r2SCAN gives InMgF5 [C2/c] a volume of 13 Å³ per atom.
r2SCAN predicts that TbZrPt6 [Fm-3m] has a density of 17.66 g/cm³, an energy above competing phases of 10 meV/atom and a states at Fermi level of 0.41 per eV per atom.
Boltzmann equation in r2SCAN+rVV10 gives Mg2Al2S5 [P-3m1] a share of the lattice thermal conductivity that is tunnelling between modes at 300 K by the Boltzmann equation in r2SCAN of 1.69 %, a ratio of the lattice thermal conductivity in r2SCAN with dispersion forces at 300 K in the best direction to that in the worst of 10.5, a lattice thermal conductivity in its worst direction at 300 K by the Boltzmann equation in r2SCAN of 1.46 W/(m K), a mean width of the phonons, as a share of their frequency, in r2SCAN with dispersion forces at 300 K of 1.3 % and a mean lattice thermal conductivity at 300 K by the Boltzmann equation in r2SCAN of 10.75 W/(m K).
r2SCAN gives Ca3SrO4 [Pm-3m] a share of the positive part of the expansion at 300 K that modes with a negative Grüneisen parameter cancel, by r2SCAN of 0.00 % and a mean linear thermal expansion at 300 K in the full quasi-harmonic approximation by r2SCAN of 14.0 10⁻⁶/K.
a fit to the RPA's screening (on r2SCAN's bands) gives HfH2Te [R3m] an inverse range of the screening of 1.34 Å⁻¹.
r2SCAN gives Pt2Pd3 [I4/mmm] a volume of 15 Å³ per atom.
HSE06 with spin-orbit coupling where it matters, over all directions predicts that delafossite InCuO2 [R-3m] has a mean electron mass of 0.47 electron masses.
r2SCAN, from the optical spectrum predicts that CaPdPb [P-62m] has a plasma energy of the free electrons of 3.69 eV.
r2SCAN predicts that Zr2Ta2C3 [R-3m] has a phonon-limited resistivity at 300 K along the best direction of 18.49 μΩ cm, a ratio of the highest to the lowest resistivity by direction of 1.09, a phonon-limited resistivity at 77 K by Ziman's formula in r2SCAN of 1.66 μΩ cm, a rise of the phonon-limited resistivity with temperature at 300 K in r2SCAN of 0.478 % per K, a Drude lifetime of the electrons at 300 K in r2SCAN of 16.3 fs and a plasma energy in r2SCAN of 3.97 eV.
r2SCAN gives TiCrPdO6 [P42nm] a free path beyond which half of the heat is carried at 300 K by the Boltzmann equation in r2SCAN of 22.2 nm and a share of the heat-carrying phonons' scattering that is by four-phonon collisions at 300 K by the Boltzmann equation in r2SCAN of 10.4 %.
r2SCAN gives the (103) surface plane of AlV6Ge [P4/mmm] a surface energy of 2.5 J/m².
r2SCAN predicts that LiLa2RuO6 [P21/c] (remark: without LO-TO splitting) has a top optical phonon of 684 cm⁻¹.
r2SCAN+rVV10 predicts that Ga2SbS4 [P4/nnc] has a calculated band gap of 2.5 eV.
r2SCAN+rVV10 predicts that Ca3Te2S [C2/c] has a net moment of 0.0 μB per atom.
r2SCAN gives Zr2Sn3Si [Pmma] a bulk modulus of 94 GPa.
r2SCAN+rVV10 predicts that RuAsP [P2/m] has a calculated least direct gap of 0.95 eV.